Formula, Symmetry, System, Functional, Volume [Å³/atom]
monoclinic Ga2Ir2Sb2Y3, C2/m, +1% [001] uniaxial strain, SevenNet-0 (machine-learned potential), 21.5